DFT results

Q: What does LDA give for rhombohedral ordered Mg0.4Zn0.6O in R-3m (pressure: 9 GPa)?
A: The V/N is 8.8 Å³/atom.